First-principles data

Within harmonic transition-state theory on optB88-vdW//rev-vdW-DF2, the reaction MoCp(CO)2(NO)* → Mo(CO)2(NO)* + (Cp)* on Mo(321) precovered with 10.8 O per nm² (1.67 nm² cell) (remark: the same calculation in rev-vdW-DF2 missed its lab check on clean surfaces' barriers; the surface itself rearranges; the layer rearranges into a higher form than its reference, and a lower one may exist; only an estimate, as no saddle converged; may be too fast, as any rise to the separated fragments isn't counted) is found to have a log10 of the forward rate constant in s⁻¹ (200 °C) of -12.9, a log10 of the forward rate constant in s⁻¹ (300 °C) of -8.2, a log10 of the forward rate constant in s⁻¹ (400 °C) of -5.0 and a log10 of the reaction probability per collision from the gas (300 °C, if the layer doesn't block it) of -3.9.

Within hybrid DFT (HSE06), the La(Zr)–C(O) pair in monoclinic ZrO2 (charge 0, spin 1/2, on the O site with 4 Zr at a mean 2.21 Å, about C1 symmetry, nucleus: O with 3 Zr at 2.03 to 2.16 Å, 4.55 Å from the atom with the most spin) is found to have a principal ¹⁷O hyperfine value (smallest in size) of -9.16 MHz, a principal ¹⁷O hyperfine value (middle in size) of -9.20 MHz, a principal ¹⁷O hyperfine value (largest in size) of -16.3 MHz and a core-polarization part of the isotropic ¹⁷O hyperfine coupling of 1.79 MHz.

Within DFT (r2SCAN), cubic ZnS (F-43m) with Cl on 3.12% of the S sites (8.0×10²⁰ cm⁻³) (periodic array of neutral dopants, at the undoped r2SCAN lattice, no spin-orbit coupling) (remark: not checked against measurements) is found to have a shift of the valence band edge on doping (aligned at the host's cores) of -0.061 eV, a spectral weight kept by the valence band edge of 97 %, a share of the valence band edge on Cl of 0.7 %, a shift of the conduction band edge on doping (aligned at the host's cores) of -0.091 eV, a spectral weight kept by the conduction band edge of 99 % and a share of the conduction band edge on Cl of 1.6 %.

charge-compensated Y/Ti co-doped polar orthorhombic HfO2 (Pca2_1) with Y on 12.5% and Ti on 6.25% of cation sites and vacancies on 3.12% of O sites (unstressed, one Hf26Y4Ti2O62 SQS, +P to −P along the lowest unconstrained path located, 32 f.u. switched) was studied in r2SCAN+rVV10 (remark: the polar phase is strongly distorted), where its volume per cation site (at the transition state) equals 33.81 Å³ and its calculated band gap (at the transition state) equals 3.43 eV.

A Ga atom (bonded to 4 N at 1.90 to 1.96 Å; 4.0 Å from the defect's centre; 3.5 Å into the GaN from the interface at the Ga face (0001) of GaN) at interstitial H (charge -1; 0.1 Å into the amorphous Al2O3 from the interface at the Ga face (0001) of GaN) in a stack of Al2O3 layer on the (0001) surface of GaN was studied in PBEsol ΔSCF on HSE06 geometries (remark: atoms' shifts narrowly missed their lab check; one small model of the interface; the glass has partly ordered), where its core-level Ga 2p binding-energy shift (relative to the mean line inside the GaN without the defect) equals -0.50 eV, its initial-state part of the Ga 2p shift (relative to the mean line inside the GaN without the defect) equals -0.50 eV and its final-state (screening) part of the Ga 2p shift (relative to the mean line inside the GaN without the defect) equals 0.00 eV.

Within DFT (r2SCAN), the 12 O atoms (those within 4 Å of the defect) at an O vacancy (charge 0; the missing O was bonded to 2 In, 1 Ga and 1 Zn; nearest metals Zn at 1.7 Å, Ga at 2.0 Å, In at 2.4 Å, In at 2.6 Å and Ga at 3.2 Å) in amorphous In-Ga-Zn oxide (In:Ga:Zn = 4:1:1) (remark: not checked against measurements; a learned potential made the glass) is found to have a mean initial-state O 1s binding-energy shift (relative to the same atoms without the defect) of 0.01 eV.

one adsorbed Cl atom on an Au(111) substrate was studied in r2SCAN+rVV10 (remark: this method missed its lab check on barriers), where its hopping diffusion barrier in the easiest direction equals 0.054 eV.

Within PBEsol on HSE06 geometries, a Na(Al) center in α-Al2O3 (charge +1, spin 3/2, about C3 symmetry, nucleus: Na with 6 O at 2.12 to 2.23 Å, part of the defect, 2.12 Å from the atom with the most spin) (remark: the ground state is unsure; the isotropic part lacks core polarization) is found to have an isotropic ²³Na hyperfine coupling a of 0.69 MHz and an axial ²³Na hyperfine coupling b (A∥ = a + 2b) of -0.18 MHz.

Within HSE06 on r2SCAN geometries, an In atom (bonded to 5 O; to 4 O without the defect; 3.65 Å from the defect) at an O vacancy (charge +2; the missing O was bonded to 3 In; nearest metals In at 2.5 Å, In at 2.6 Å, In at 2.6 Å, In at 3.4 Å and In at 3.4 Å) in In-Zn-O in the amorphous phase (In:Zn at. ratio 5:1) (remark: such values missed their lab check, which had only other elements; a learned potential made the glass) is found to have a quadrupole coupling C_Q of ¹¹⁵In of 325 MHz.

An In atom (bonded to 4 O; 3.74 Å from the defect) at two interstitial H from a split H2 (charge 0; as one H on metal and a hydroxyl; the metals nearest to either H are Zn at 1.9 Å, In at 1.9 Å, Ga at 2.4 Å, In at 2.5 Å and Zn at 3.2 Å) in amorphous InGaZnO4 of low density (4.75 g/cm³) was studied in DFT (r2SCAN) (remark: not checked against measurements; a learned potential made the glass; with the core hole its sign may differ), where its initial-state In 1s binding-energy shift (relative to its element's mean in the defect-free film) equals 0.78 eV and its initial-state In 1s binding-energy shift (relative to the same atom without the defect) equals 0.46 eV.

Within HISS, a Si vacancy near the interface of Si3N4 on Si(001) (1.2 Å into the Si from interface 1) (remark: one site in one model; one charge is only metastable; the defect moves or rebonds away from this site; includes a wider rearrangement of the stack; its rebonding leaves an atom further out short of a bond; the same calculation in HSE06 missed its lab check) is found to have a transition level above valence band of Si (+2/0) of -0.62 eV and a transition level above valence band of Si (+1/0) of -1.12 eV.

A Cr(Al) center in Al7BN8 (space group #8) (alloy with ordered site occupancy, 4b crystallographic site with 4 adjacent nitrogen atoms, 1.90 Å away on average) was studied in G0W0@r2SCAN + r2SCAN relaxation energies (remark: less sure for a partly filled d or f shell; an unsure finite-size correction; the host's gap may be too narrow; not converged with the cell's size; not checked against measurements), where its transition level above valence band (+3/+2) equals 0.94 eV.

Within PBE0-D3(BJ) on r2SCAN+rVV10 geometries, the reaction Si-N + H2 → Si-H + H-N of one molecule with one Si-N bond in amorphous Si4O5N2 (at one 1.73 Å bond picked as typical, with the attacked Si bonded to 2 O and 2 N, and the leaving N to 3 Si at angles of 131° and 131° to the bond) (remark: a learned potential made the glass) is found to have a calculated gap of the cell at Γ (before the molecule comes) of 6.07 eV and a calculated gap of the cell at Γ (with the molecule beside it, before it reacts) of 6.14 eV.

Hg on In's site in bixbyite In2O3 (space group Ia-3) (charge 0, spin 1/2, on the In site with 6 O at a mean 2.19 Å, about C2 symmetry, nucleus: In with 6 O at 2.13 to 2.23 Å, 2.21 Å from the atom with the most spin, mean of 2 alike) was studied in r2SCAN on HSE06 geometries, where its quadrupole coupling eQVzz/h of ¹¹⁵In equals 112 MHz and its net spin on the atom (in its Voronoi cell) equals 0.000 electrons.

GaN, layered hexagonal, buckling suppressed by constraint, cation-site dopants Ca (8.33%) and Si (8.33%) (film constrained in plane to the (0001) net of the wurtzite phase, equibiaxial strain +2%, alloy modeled by one Ga40Ca4Si4N48 SQS) was studied in HSE06 on r2SCAN+rVV10 geometries (remark: this method missed its lab check), where its calculated band gap (counting any defect levels) equals 2.73 eV.

Within DFT (PBEsol), a single iron adatom at an A-type step, with its square microfacet, on Hf(0001) (remark: functionals disagree on its spin) is found to have a distance to the nearest Hf atom (at the step's foot) of 2.41 Å and a magnitude of its Hirshfeld spin moment (at the step's foot) of 0.00 μB.

Within r2SCAN+rVV10//rev-vdW-DF2, RhCl(CO) on MnP-type RhSi(011) (axes b < a < c), Si termination, precovered with 15.2 Si per nm² (cell cross-section 1.58 nm^2) (remark: the same calculation in rev-vdW-DF2 missed its lab check on clean surfaces; an adsorbed state may be short-lived) is found to have a formation energy (against Rh(s), CH4(g), H2O(g), HCl(g) and H2(g)) of -0.08 eV.

Within binary-encounter-Bethe (BEB) theory on G0W0 levels//ωB97X-D3(BJ), gaseous Me2NNH2 (name: 1,1-dimethylhydrazine) (remark: not checked against measurements) is found to have an electron energy at the peak of the ionization cross section of 76 eV.

Within DFT (r2SCAN), a Se(F) center in α-AlF3 is found to have a unpaired electrons (charge +5) of 0.0, a unpaired electrons (charge +4) of 1, a unpaired electrons (charge +3) of 0.0, a unpaired electrons (charge +1) of 0.0, a unpaired electrons (charge 0) of 1 and a unpaired electrons (charge -1) of 0.0.

Within optB88-vdW//rev-vdW-DF2, the reaction cyclo[C(CH2O)CHCHCHCH]* → cyclo[C(CH2)CHCHCHCH]* + O* on Rh(100) (remark: the same calculation in rev-vdW-DF2 missed its lab check) is found to have an activation barrier from the adsorbed reactant of 0.91 eV.

Si-Cl bond cleavage in Si(SiH3)3-Cl (cluster model of halogen-etched Si) by aqueous HF2⁻ (2 added explicit waters, c(etchant) = 1 mol/L, along the associative path) was studied in ωB97M-V/SMD//B3LYP-D4 (remark: this method missed its lab check; rough, as its top isn't a saddle), where its Gibbs energy barrier at 25 °C (largest rise from the reactants or any minimum reached first) equals 15.5 kJ/mol and its log10 of the Eyring rate per bond in s⁻¹ (25 °C, 1 mol/L of etchant) equals 10.1.

Within transition-state theory on rev-vdW-DF2//r2SCAN+rVV10, the etch step (*O)3Si(CH3) + HF(g) + H2O(g) → (*O)3SiF + CH4(g) + H2O(g) (HF replacing CH3, with H2O as the proton's relay) on SiO2(101) surface in the α-cristobalite phase with a silanol number of 4.9 OH/nm² (single silanols) (supercell cross-section 1.63 nm²) (remark: r2SCAN+rVV10 missed its lab check on barriers; a higher saddle may lie on the way; a lower path may exist; other bonds change too) is found to have a log10 of the rate constant of crossing the barrier in s⁻¹ (from the adsorbed state, 25 °C) of -23.2, a log10 of the rate constant of crossing the barrier in s⁻¹ (from the adsorbed state, 250 °C) of -8.3 and a log10 of the rate constant of crossing the barrier in s⁻¹ (from the adsorbed state, 600 °C) of -0.3.

Within rev-vdW-DF2, Ni(dmap)2 adsorbed on Ni/Si-terminated NiSi(111) precovered with 2.6 Si per nm² (1.54 nm² cell, dmap: 1-dimethylamino-2-propoxide) (remark: this method missed its lab check on clean surfaces; an adsorbed state may be short-lived; the clean surface was searched harder than the layer; it binds differently on the clean surface) is found to have a change in adsorption energy from the clean surface (positive if weaker) of 2.87 eV.

the gas-phase reaction CH2CHNCCH2 → CH2CNH + C2H2 was studied in r2SCAN+rVV10//PBE0-D3(BJ) (remark: the same calculation in ωB97M-V missed its lab check on main-group barriers), where its activation enthalpy at 298 K (one step) equals 335.3 kJ/mol.